First-principles data

Calculations on SrPbTi2O6 (space group I-42m) with PBE0 (remark: doubtful: it includes the strain energy of another functional's geometry) yield an energy of mixing from SrTiO3 and PbTiO3 in the I4/mcm structure of -0.659 meV/atom.